Computed values

Calculations on the S_O–Li_i pair in alpha-quartz silica (P3221) (net spin 1 μB at charge 0 and 0 μB at charge -1) with HSE06 (remark: one charge is never the lowest (negative U); the carrier changes its orbital on the way; such barriers missed their lab check, and real ones can be far lower) yield a classical barrier to electron trapping by the defect in charge state 0, from configuration-coordinate curves of 0.06 eV, a nonradiative electron capture barrier in the Marcus approximation, charge state 0 before capture of 0.02 eV and a nonradiative hole capture barrier in the Marcus approximation, charge state -1 before capture of 1.47 eV.
Calculations on the Sn_Hf–H_i pair in monoclinic hafnium oxide (P21/c) (net spin 1 μB at charge 0 and 0 μB at charge -1, in a metastable form at charge 0) with HSE06 (remark: one charge is never the lowest (negative U); it has rearranged away from the named sites; the host also self-traps holes; such energies were too low in their lab check) yield a vertical luminescence energy for valence-band hole capture, initial defect charge -1 of 1.03 eV and a vertical valence-band-to-defect transition energy, initial charge 0 of 4.53 eV.
Calculations on the surface reaction H2O* + I* → HI* + OH* on the Al-terminated NiAl(100) surface with harmonic transition-state theory on optB88-vdW//rev-vdW-DF2 (remark: the same calculation in rev-vdW-DF2 missed its lab check on barriers; a lower minimum lies just before the saddle; no saddle was found on the path) yield a log10 of the forward rate constant in s⁻¹ at 200 °C, per site at unit coverages of 5.9, a log10 of the forward rate constant in s⁻¹ at 300 °C, per site at unit coverages of 7.3 and a log10 of the forward rate constant in s⁻¹ at 400 °C, per site at unit coverages of 8.2.
With PBEsol, we obtain for randomly placed W atoms on Rh sites in Rh (Fm-3m) (2.9 per 100 lattice sites) an rms displacement u_rms of atoms from their lattice sites of 0.02 angstrom and a largest principal strain against the perfect crystal at equal volume, in any cell, uncertain by up to 2 points of 0.1 %.
Calculations on an O atom (bonded to 3 Ga; 2.63 Å from the defect) at an O vacancy holding two H (charge +2; as one H on metal and a hydroxyl; the missing O was bonded to 2 Ga and 1 Zn; nearest metals Zn at 1.7 Å, Ga at 1.8 Å, Ga at 3.1 Å, Ga at 3.3 Å and Ga at 3.3 Å) in amorphous GaZnO_x (Ga/Zn = 2/1) with r2SCAN (remark: such values missed their lab check; a learned potential made the glass; includes a lasting rearrangement of the glass) yield an oxygen-17 quadrupolar coupling C_Q of 4.53 MHz and an asymmetry parameter η of the electric field gradient tensor of 0.64.
Calculations on a single Bi adatom at an A step (with a square microfacet) of Al(111) with PBEsol (remark: the same calculation in r2SCAN+rVV10 missed its lab check on metal adatoms) yield an adsorption energy of the adatom attached to the step from the lower terrace, free-atom reference (negative = bound) of -3.591 eV.
Calculations on Sc-doped, O-deficient tetragonal ZrO2 (P42/nmc) with Sc on 12.5% of cation sites and compensating vacancies on 3.12% of O sites (clamped to the polar phase's (001) plane at +2% biaxial strain, in its own lowest orientation, one quasi-random Zr28Sc4O62 cell) with r2SCAN+rVV10 (remark: this method missed its lab check; the polar phase is strongly distorted; the tetragonal cell is distorted, and is tetragonal only on average) yield an energy difference from the polar Pca2_1 film, E − E_film(Pca2_1) of -25.7 meV per formula unit.
With DD-RSH-CAM, we obtain for interstitial Pd in MgAl2O4 spinel (Fd-3m) (remark: a further charge may be stable; a lower state may be missing; the guest may have taken a host atom's site; this method missed its lab check) a highest stable defect charge state of 4 e.
Calculations on a Ga atom (bonded to 4 O; 3.05 Å from the defect) at interstitial H (charge -1; as a hydroxyl; nearest metals Ga at 2.4 Å, In at 2.5 Å, In at 2.6 Å, Ga at 3.1 Å and In at 3.2 Å) in amorphous InGaO_x (In/Ga = 1/1) with r2SCAN (remark: not checked against measurements; a learned potential made the glass; metals trap two of the electrons, and in HSE06 such forms are almost never as stable as charge +1; includes a lasting rearrangement of the glass; without the cell's charged background, about 0.2 eV higher per unit of positive charge; with the core hole its sign may differ) yield an initial-state ΔBE(Ga 1s) vs. the Ga mean in the defect-free film of 0.06 eV and a defect-induced initial-state shift in the Ga 1s binding energy of the same atom of -0.15 eV.
With transition-state theory on r2SCAN+rVV10, we obtain for the reaction NH3(g) → NH2* + H* (dissociative adsorption; NH2 goes to the Ga atom and H to the N atom) at two top atoms that face each other across a trough (bare Ga and bare N) on GaN(10-10) surface without adsorbates (1.32 nm² cell) (remark: this method missed its lab check on barriers) a base-10 logarithm of the rate constant (s⁻¹) at 700 °C, with the adsorbed state as the initial state of 12.4.
With harmonic transition-state theory on optB88-vdW//rev-vdW-DF2, we obtain for the reaction Zr(N(CH3)2)3(Cp)* + H* → Zr(N(CH3)2)2(Cp)* + HN(CH3)2* on Si-terminated ZrSi2(021) (axes c < a < b) (remark: the same calculation in rev-vdW-DF2 missed its lab check on barriers; the saddle is only one stage's, and another may be higher; DFT didn't follow the whole path) a log10 of the forward rate constant in s⁻¹ at 200 °C, per site at unit coverages of -3.8, a log10 of the forward rate constant in s⁻¹ at 300 °C, per site at unit coverages of -1.1, a log10 of the forward rate constant in s⁻¹ at 400 °C, per site at unit coverages of 0.8 and a 300 °C reverse rate constant per site at unit coverages, log10(k/s⁻¹) of -6.3.
With PBEsol on r2SCAN geometries, we obtain for vacancy-assisted Re migration in NbC (niobium carbide) (Fm-3m) (on Nb's site, paired with a vacancy of Nb) (remark: the same calculation in r2SCAN missed its lab check; the ideal crystal is unstable in this method) an extrinsic diffusion activation energy (fixed vacancy concentration) of 4.47 eV.
Calculations on amorphous SiBCN with 8% H and one added Ge atom (mean over cells' lowest sites) with HSE06 on r2SCAN geometries (remark: not checked against measurements; the glass is a bond-switching model; the guest binds to a flaw of the glass in some cells; a charge between them is left out, as it didn't stay on the guest) yield an E(2+/0) - E_VBM of 1.19 eV.
Calculations on an O vacancy holding one H in amorphous In-Sn-Zn oxide (In:Sn:Zn = 4:1:1) (Fermi level at the conduction band minimum, against ½O2 and ½H2) with HISS (remark: a learned potential made the glass; not checked against measurements; some of its traps are shallow in r2SCAN, and may ionise in a larger cell; at some sites another trap is over 1 eV lower) yield a root-mean-square deviation of the formation energy from its site average, charge -1 of 0.72 eV.
Calculations on N replacing O near the interface of an amorphous Al2O3 layer on amorphous InGa3Zn2O8 (1.2 Å into the amorphous Al2O3 from interface 1, at a site bonded to 2 Al + 1 Ga) with TASK (remark: one site in one model; the glass itself may hold the carrier; the same calculation in HSE06 missed its lab check) yield a thermodynamic transition level ε(0/-1) relative to the valence band maximum of amorphous InGa3Zn2O8 of 0.99 eV.
Calculations on the reaction Co(acac)3* → Co(acac)2* + acac* on Si-terminated CoSi2(111) precovered with 4.0 Si per nm² (1.49 nm² cell, acac: acetylacetonate) with rev-vdW-DF2 (remark: DFT didn't follow the whole path) yield a TS Co···O distance (bond cleavage) of 1.96 angstrom, a transition-state imaginary-mode wavenumber with immobile slab atoms, sign dropped of 16 cm⁻¹, a net charge on the adsorbate at the saddle point (Bader partitioning) of -1.00 e and a zero-point energy contribution to the forward activation barrier of 0.01 eV.
Calculations on an ordered monolayer of the phosphonic acid C8H19O3P (R-PO(OH)2 → RPO3H* + H*, R = octyl, H* on a surface anion) on bare rutile SnO2(110) (2.33 molecules per nm², 1 per cell) with rev-vdW-DF2 (remark: this kind of calculation missed its lab check; sensitive to the slab's thickness; such tilts were far too large; protons moved, so the layer isn't quite the equation's product) yield an angle between the chain axis and the surface normal of 66 deg.
With r2SCAN molecular dynamics, we obtain for a recoiling Al atom in Al2O3 (alumina) (corundum structure, bonded to 6 O, 190-atom cell at 0 K, kicked along [1 -0.1 -0.9 0.02], 42° from pointing at a bonded neighbour, on a line that passes 0.5 Å from the Al atom 2.8 Å ahead) (remark: this method missed its lab check in oxides; there may be one vacancy fewer) a displacement threshold energy Ed for creating a Frenkel pair of any atom of 84.8 eV.
Calculations on a Ga atom (bonded to 5 O at 1.82 to 2.01 Å) in amorphous In-Ga-Zn-O (In:Ga:Zn = 1:2:1) (defect-free, quenched sample 8) with LAK on r2SCAN geometries (remark: such values missed their lab check; a learned potential made the glass) yield a ⁷¹Ga quadrupole coupling C_Q (eQV_zz/h) of -18.7 MHz.
With HSE06 ΔSCF on r2SCAN+rVV10 geometries, we obtain for a Cl atom (in Cl3Hf; bonded to Hf; Cl-Hf 2.33 Å; one of 2 alike) of the adsorbed product of the step HfCl4 → HfCl3* + Cl* on clean InAs(110) (coverage 0.64 per nm²) (remark: not checked against measurements; the product may have lower forms) an EB(Cl 2p3/2) − EB(Cl 2p3/2, Cl bonded to Hf in HfCl4 gas) of -1.50 eV.
With r2SCAN+rVV10, we obtain for Fe 3-mer on monolayer hexagonal BN (lowest heaped or upright form) a shortest Fe-Fe distance in the cluster of 2.21 angstrom, a shortest distance to a surface N atom of 2.29 angstrom, a qB(cluster) of 0.12 e, a Σm_Hirshfeld over the cluster atoms (spin only) of 9.9 Bohr magnetons and an E_adh (vs. isolated cluster at its as-adsorbed geometry, positive if bound) of 0.77 eV.
Calculations on a recoiling O atom in InGaZnO4 (IGZO) (layered, Ga/Zn-ordered structure, axes b < a < c, bonded to 3 In and 1 Zn, 182-atom cell at 0 K, kicked along [-0.12 -1 0.98], 48° from pointing at a bonded neighbour, on a line that passes 0.6 Å from the Ga atom 4.5 Å ahead, one trajectory after a recoil of 15.7 eV) with r2SCAN molecular dynamics (remark: may be off, as a trajectory didn't conserve energy well) yield a primary knock-on atom (PKA) kinetic energy Ek at a simulation time of 28.19 fs of 3.21 eV, a primary knock-on atom (PKA) kinetic energy Ek at a simulation time of 41.06 fs of 1.09 eV, a primary knock-on atom (PKA) kinetic energy Ek at a simulation time of 62.84 fs of 0.16 eV, a primary knock-on atom (PKA) kinetic energy Ek at a simulation time of 93.63 fs of 0.06 eV, a primary knock-on atom (PKA) kinetic energy Ek at a simulation time of 138.73 fs of 0.04 eV and a primary knock-on atom (PKA) kinetic energy Ek at a simulation time of 209.39 fs of 0.04 eV.
Calculations on Zn-substituted BAs (F-43m, B-site dopant fraction 3.12%, dopant concentration 1.1×10²¹ cm⁻³) (periodic array of neutral dopants, at the undoped r2SCAN lattice, no spin-orbit coupling) with TASK on r2SCAN geometries (remark: the same calculation in HSE06 missed its lab check) yield a hole Drude effective mass of 0.326 m0 and a bare free-carrier plasmon energy of 2.20 eV.
With r2SCAN, we obtain for a Ga atom (neighbours O at 1.86, 1.87 and 1.88 Å; nearest metal Zn at 2.68 Å; 1.86 Å from the defect) with the most spin in its sphere at an O vacancy holding one H (charge 0; as H on metal; the missing O was bonded to 1 Ga and 3 Zn; nearest metals Zn at 1.6 Å, Ga at 1.9 Å, Zn at 2.3 Å, Zn at 2.3 Å and Ga at 3.2 Å) in amorphous GaZnO_x (Ga/Zn = 1/5) (remark: not checked against measurements; a learned potential made the glass; it may ionize in a larger cell; this method's Ga and In couplings were 30 to 70% too small in two measured radicals; the isotropic part lacks core polarization; this form is never the stable one in HSE06) a ⁶⁹Ga isotropic hyperfine coupling constant of 2582 MHz, a smallest-magnitude principal component of the ⁶⁹Ga HFC tensor of 2519 MHz, a ⁶⁹Ga hyperfine coupling Ayy (intermediate-magnitude principal value) of 2522 MHz and a largest-magnitude principal value of the ⁶⁹Ga hyperfine tensor of 2704 MHz.